Computed values

W(110) (clean surface), reaction HfCl4 → HfCl3* + Cl* at a full inhibitor layer of 1-hexyne (bound by BuCCH → C6H9* + ½ H2; 5.4 per nm²), less one molecule per cell,, 10 Pa gas pressure, 1.48 nm² cell by transition-state theory on r2SCAN+rVV10 (remark: not checked against measurements; from a constrained structure, not a true saddle; other bonds change too; the top may be a constrained point on the way into the layer; with estimated vibrations) => log10 of the reverse rate constant in s⁻¹ (250 °C) 1.3
OH-terminated amorphous HfO<sub>2</sub> (6.7 OH nm⁻²), reaction [C5H7O2]* + HfCp2Me2 → Me* + [C5H7O2]Hf(C5H5)2Me* (HfCp2Me2 = bis(cyclopentadienyl)dimethylhafnium) at a full inhibitor layer of acetylacetone (enol) (bound by Hacac + OH* → C5H7O2* + H2O; 3.3 per nm²), less one molecule per cell,, 10 Pa gas pressure, 1.19 nm² cell by transition-state theory on rev-vdW-DF2//r2SCAN+rVV10 (remark: not checked against measurements; a product has no bond to the surface, and might desorb; an unconfirmed saddle; one patch of a glass that a learned potential made; with estimated vibrations) => log10 of the reverse rate constant in s⁻¹ (250 °C) 4.6
pristine TiN(100), reaction HfCl4 → HfCl3* + Cl* at a full inhibitor layer of bis(dimethylamino)dimethylsilane (bound by SiMe2(NMe2)2 → SiC4H12N* + C2H6N*; 1.1 per nm²), 10 Pa gas pressure, 1.78 nm² cell by transition-state theory on rev-vdW-DF2//r2SCAN+rVV10 (remark: not checked against measurements; includes a rearrangement of the surface; its electronic state is in doubt; other bonds change too; with estimated vibrations) => log10 of the reverse rate constant in s⁻¹ (250 °C) 9.5
amorphous Si<sub>3</sub>N<sub>4</sub> with 4.3 NH<sub>2</sub> and 4.3 NH per 100 Å² of surface, reaction N-H* + SiH2I2 → N-SiH2I* + HI, 10 Pa gas pressure, 1.16 nm² cell by transition-state theory on rev-vdW-DF2//r2SCAN+rVV10 (remark: this method missed its lab check on sticking probabilities; its edge-sharing tetrahedra may be unusually reactive; one patch of a glass that a learned potential made; the adsorbed by-product has given its proton to another atom; the slab has a lower form) => log10 of the reverse rate constant in s⁻¹ (250 °C) 3.5
Ru(0001) (clean surface), reaction RuO4 → RuO3* + O* at a full inhibitor layer of acetylacetone (enol) (bound by Hacac → C5H7O2* + ½ H2; 2.5 per nm²), less one molecule per cell,, 10 Pa gas pressure, 1.57 nm² cell by transition-state theory on rev-vdW-DF2//r2SCAN+rVV10 (remark: not checked against measurements; other bonds change too; with estimated vibrations) => log10 of the reverse rate constant in s⁻¹ (250 °C) 2.2
Mo(110) (clean surface), reaction MoO2Cl2 → MoOCl2* + O* at a full inhibitor layer of butylamine (bound by BuNH2 → C4H10N* + ½ H2; 5.9 per nm²), less one molecule per cell,, 10 Pa gas pressure, 1.54 nm² cell by transition-state theory on optB88-vdW//r2SCAN+rVV10 (remark: not checked against measurements; from a constrained structure, not a true saddle; other bonds change too; the top may be a constrained point on the way into the layer; with estimated vibrations) => log10 of the reverse rate constant in s⁻¹ (400 °C) -9.9
bare Cu(111), reaction MoCl5 → MoCl4* + Cl* at a full inhibitor layer of butylphosphonic acid (bound by BuPO3H2 → PC4H10O3* + ½ H2; 5.4 per nm²), 1.48 nm² cell, gas at 10 Pa by transition-state theory on r2SCAN+rVV10 (remark: not checked against measurements; a higher saddle may lie on the way; a lower path may exist; from a constrained structure, not a true saddle; the inhibitors move aside, over an unknown barrier; the top may be a constrained point on the way into the layer; with estimated vibrations) => log10 of the reverse rate constant in s⁻¹ (400 °C) 7.1
OH-terminated amorphous Al<sub>2</sub>O<sub>3</sub> (7.2 OH nm⁻²), reaction [C8H17S]* + MoCl5 → Cl* + [C8H17S]MoCl4 at a full inhibitor layer of 1-octanethiol (bound by OctSH + OH* → C8H17S* + H2O; 4.5 per nm²), 10 Pa gas pressure, 1.11 nm² cell by transition-state theory on HSE06-D3(BJ)//r2SCAN+rVV10 (remark: not checked against measurements; from a constrained structure, not a true saddle; one patch of a glass that a learned potential made; the slab has a lower form; the top may be a constrained point on the way into the layer; with estimated vibrations) => log10 of the reverse rate constant in s⁻¹ (400 °C) 4.4, log10 of the reaction probability per collision (400 °C) -5.6
OH-terminated amorphous SiO<sub>2</sub> (4.1 OH nm⁻²), reaction O-H* + HfCp(NMe2)3 → O-Hf(C5H5)(NMe2)2* + HNMe2 (HfCp(NMe2)3 = (cyclopentadienyl)tris(dimethylamido)hafnium) at a full inhibitor layer of HCOOH (bound by HCOOH + OH* → CHO2* + H2O; 4.1 per nm²), less one molecule per cell,, 10 Pa gas pressure, 1.45 nm² cell by transition-state theory on HSE06-D3(BJ)//r2SCAN+rVV10 (remark: not checked against measurements; from a constrained structure, not a true saddle; one patch of a glass that a learned potential made; other bonds change too; the slab has a lower form; with estimated vibrations) => log10 of the reverse rate constant in s⁻¹ (250 °C) 12.3, log10 of the reaction probability per collision (250 °C) 0.0